We ran rev-vdW-DF2//r2SCAN+rVV10 on the reaction [C7H6O]* + Ru(tmm)(CO)3 → [C7H6O]Ru(tmm)(CO)2* + CO (Ru(tmm)(CO)3 = tricarbonyl(trimethylenemethane)ruthenium) at a full inhibitor layer of benzaldehyde (bound by benzaldehyde → benzaldehyde*; 2.2 per nm²) on TiN (100), bare (1.78 nm² periodic slab model) (remark: not checked against measurements; a higher saddle may lie on the way; an unconfirmed saddle; other bonds change too) and found that its transition-state energy (relative to the separated reactants) is 1.27 eV. When the reaction [C6H6N]* + TaCl5 → Cl* + [C6H6N]TaCl4* at a full inhibitor layer of aniline (bound by aniline → C6H6N* + ½ H2; 2.7 per nm²) on bare W(110) (1.48 nm² cell) is calculated with r2SCAN+rVV10 (remark: not checked against measurements; an unconfirmed saddle), the transition-state energy (relative to the separated reactants) is -1.11 eV and the activation barrier (from the adsorbed state) is 0.20 eV. When the reaction [C6H4FN]H* + Hf(NMe2)4 → [C6H4FN]Hf(NMe2)3* + HNMe2 (Hf(NMe2)4 = tetrakis(dimethylamido)hafnium) at a full inhibitor layer of FC6H4NH2 (bound by FC6H4NH2 + OH* → C6H5NF* + H2O; 3.3 per nm²) on amorphous HfO2 with 6.7 OH per nm² (1.19 nm² cell) is calculated with ωB97M-V//r2SCAN+rVV10 (remark: not checked against measurements; an unconfirmed saddle; one patch of a glass that a learned potential made; other bonds change too), the transition-state energy (relative to the separated reactants) is 0.39 eV and the activation barrier (from the adsorbed state) is 1.33 eV. When the reaction C8H17S* + H2 → OctSH + H* at a full inhibitor layer of 1-octanethiol (bound by OctSH → C8H17S* + ½ H2; 5.7 per nm²) on clean ruthenium (0001) surface (1.57 nm² periodic slab model) is calculated with optB88-vdW//r2SCAN+rVV10 (remark: r2SCAN+rVV10 missed its lab check on layers' densities and losses; a lower path may exist), the transition-state energy (relative to the separated reactants) is 0.84 eV and the largest barrier from a minimum on the path itself is 1.31 eV. When the reaction HfCp2Me2 → HfC11H13* + CH3* (HfCp2Me2 = bis(cyclopentadienyl)dimethylhafnium) at a full inhibitor layer of pyridine (bound by pyridine → C5H4N* + ½ H2; 4.7 per nm²), less one molecule per cell, on clean copper (111) surface (1.48 nm² periodic slab model) is calculated with optB88-vdW//r2SCAN+rVV10 (remark: not checked against measurements; a surface atom is drawn up, over an unknown barrier; from a constrained structure, not a true saddle), the transition-state energy (relative to the separated reactants) is 2.93 eV, the activation barrier (from the adsorbed state) is 3.82 eV and the shift of the transition-state energy by the inhibitor (inhibited less uninhibited surface, each at its best site) is 2.97 eV.